Computed values

formula, space group, system, functional, remark, result
CaNiBN, P4/nmm, -, DFT-r2SCAN, -, net moment 0.00 μB/atom
Ba2NF, R-3m, -, r2SCANh, -, energy of formation -1.97 eV/atom
Mn3Co4Al, I4/mmm, -, DFT-r2SCAN, -, bulk modulus 202 GPa
Cu3Ga3SiSe8, P-4, -, DFT-HSE06, -, calculated least direct gap 1.98 eV; calculated band gap with spin-orbit coupling 1.90 eV
suolunite (Ca2Si2O5(OH)2·H2O), -, (100)-oriented surface, r2SCAN+rVV10, perhaps lowered by a distortion, surface energy 0.88 J/m2
RbNbF6, R-3, -, DFT-r2SCAN, -, bulk modulus 17 GPa
NaVO2, R-3m, -, PBEsol+DMFT at 600 K, -, "magnetic ions' share of the states at the poorer edge of the gap by DMFT, taken as 0 if there is no gap or a wide band sets it 86 %"
SrCoRuO5, P21/c, -, DFT-HSE06, -, calculated least direct gap 1.80 eV